compound; functional; remark; migration barrier of the interstitial O [eV]
bulk diffusion of O in Rh; rev-vdW-DF2; the same calculation in r2SCAN missed its lab check; 1.42